Compound; Space group; Case; Functional; Distance from Si to O (the 2 nearest O) [Å]; Stretching force constant between Si and O (the 2 nearest O) [eV/Å²]; Distance from Si to O (the 3rd to 4th nearest O) [Å]; Stretching force constant between Si and O (the 3rd to 4th nearest O) [eV/Å²]
bixbyite In2O3; Ia-3; silicon in an interstitial position (Si_i), defect charge of +4; r²SCAN; 1.61; 27.1; 1.65; 22.1